Simulation summary

hydroxylated α-cristobalite SiO2(101) (single silanols, 4.9 OH/nm²), band of the skeletal bend at C bonded to Mo and O (mixed with the skeletal bend at Mo bonded to five C and O; the highest in wavenumber of 4 such; one mode per cell) at the reacting site after the step Mo(CO)6 → Mo(CO)5* + CO, 1.6 nm² cell by r²SCAN+rVV10 (remark: such values missed their lab check in r2SCAN+rVV10; the product may have lower forms) → harmonic vibrational frequency 610 cm^-1, ω_harm (D in place of H) 610 cm^-1